DFT results

With r²SCAN+rVV10, we obtain for PbSr$_2$BaS$_4$ (space group Imma) a calculated E$_{gap}$ of 2.7 eV.
Calculations on C5H4CoNO3P (space group P21/c) with r²SCAN+rVV10 yield a hole mass parallel to the c-axis of 11 m0.